First-principles data

Compound, Space group, Case, Method, Remark, Result
reaction MoCp(CO)2(NO)* → Mo(CO)2(NO)* + (Cp)* on Mo(111), -, -, harmonic transition-state theory on RPBE//rev-vdW-DF2, it probably has a faster way to split, "log₁₀ of the forward rate constant k_f (s⁻¹) at 200 °C 7.5; log₁₀ of the forward rate constant k_f (s⁻¹) at 300 °C 8.6; log₁₀ of the forward rate constant k_f (s⁻¹) at 400 °C 9.4; common logarithm of the rate constant of the back reaction in s⁻¹ per site, at 300 °C and unit coverages 4.2; log10 of the reactive sticking coefficient at 300 °C 0.0"
monoclinic Ga2O3, -, "Zn_Ga–H_i pair, charge state 0, at the Ga site coordinated by 4 O at 1.84–1.87 Å", r²SCAN, such values missed their lab check, "defect-induced change in the 1s binding energy of one oxygen atom 3.6 Å from the center of the defect (initial-state model, relative to the perfect crystal) 0.06 eV"
the gas-phase reaction SiMeF3 → SiMeF2 + F, -, -, PBE0-D3(BJ), -, "R(Si-F_LG) in the reactant, LG = leaving group 1.579 angstrom; total Wiberg-Mayer bond order to the leaving ligand 0.68; relaxed force constant of the breaking bond 570 N/m; q_Bader(leaving ligand) in the reactant -0.85 e; D_e to unrelaxed fragments 670 kJ/mol"
gaseous Cr(CO)2, -, name: dicarbonylchromium, binary-encounter-Bethe (BEB) theory on Hartree-Fock orbitals with an ωB97M-V threshold, not checked against measurements; Hartree-Fock's electronic state may differ from DFT's; spin-contaminated, total electron ionization cross section at 8 eV 0.472 Å²; total electron ionization cross section at 10 eV 0.862 Å²; total electron ionization cross section at 12 eV 1.24 Å²; total electron ionization cross section at 15 eV 1.98 Å²; total electron ionization cross section at 20 eV 3.44 Å²; total electron ionization cross section at 30 eV 6.05 Å²
bcc W(110) / 1 atomic plane of bcc Ta(110) / bcc W(110) junction, -, "bottom-up layer order, up to 2.7% applied strain, close-packed rows parallel", r²SCAN, this method missed its lab check; an idealized interface, adhesion energy between the tantalum layer and the upper tungsten 6.58 J/m2
cubic Cu, Fm-3m, "(111) cleavage through a layer of substitutional Be on Cu sites, Be coverage 4.52 atoms nm⁻² or 1 per 4 primitive 1×1 cells, no net cell charge, cleavage through a 2.06 Å interlayer gap", RPBE on rescaled r2SCAN geometries, not checked against measurements, energy per unit cross-sectional area to cleave into two relaxed surfaces 2.35 J/m2
aqueous [WO2(H3SiO4)(OH)(H2O)2], -, "octahedral, singlet, ligand bound by 1 O, protonated at O ×3; ligand, in any protonation state: silicate", ωB97M-V/SMD//B3LYP-D4 with 12 explicit outer waters, -, sum of IAO charges on the outer-shell water molecules 0.27 e
amorphous In-Ga oxide (In:Ga = 1:2), -, "In atom (with a share of the trapped electrons; neighbours O at 2.08, 2.15, 2.16, 2.23 and 2.30 Å; nearest metal In at 2.72 Å; 5.31 Å from the defect) at interstitial H (charge -1; as a hydroxyl; nearest metals Ga at 2.4 Å, In at 2.5 Å, In at 2.8 Å, Ga at 2.9 Å and Ga at 3.0 Å)", LAK on r2SCAN geometries, "such values missed their lab check, which had only other elements; a learned potential made the glass; it may ionize in a larger cell; metals trap two of the electrons, and in HSE06 such forms are almost never as stable as charge +1", C_Q(¹¹⁵In) 217 MHz; EFG asymmetry parameter η 0.10
supported Ir_6 cluster on 1L PtSe2 (1T polytype), -, unreacted with the surface, rev-vdW-DF2, the same calculation in r2SCAN+rVV10 missed its lab check; rests on an intact structure that is metastable against reacting with the surface; the program warned about an electronic state, energy of the heaped or upright form less the flat-lying form -0.37 eV
elementary step CH3NC(CH3)O* + O* → CH3NC(CH2)O* + OH* on Ru(10-11), -, -, optB88-vdW//rev-vdW-DF2, not checked against measurements, "energy change of the surface reaction, each species adsorbed on its own 0.38 eV"
orthorhombic Y2Ir3Ge5, Ibam, "relaxed using the r2SCAN functional, c the shortest axis and b the longest", HSE06 + Boltzmann transport with a constant mean free path, the same calculation in r2SCAN missed its lab check, Hall carrier concentration n_H at 295 K (from the magnitude of the mean R_H) 1.75 ×10²² cm⁻³; μ_H/λ at 295 K (mean free path λ in nm) 1.19 cm² V⁻¹ s⁻¹
"Hf(NMe2)4 adsorbed on hydroxylated anatase TiO2(001), with 4.7 terminal OH per nm²", -, "coverage 0.78 per nm², reacted: HfC8H25N4 (with H from the surface, on O and Ti)", HSE06-D3//r2SCAN+rVV10, not checked against measurements; the real surface's reconstruction is left out; other products may be lower, "ΔE_ads, reactive, from the gas phase (exothermic < 0) -2.62 eV"